DFT results

According to HSE06, IrPd (P-6m2, #187) has a single-crystal elastic constant C13 of 223.5 GPa, a single-crystal elastic constant C33 of 382.5 GPa, a single-crystal elastic constant C44 of 25.82 GPa, a Poisson's ratio (Hill) of 0.412, a polycrystalline longitudinal sound velocity of 4.539 km/s and a polycrystalline shear wave velocity of 1.755 km/s.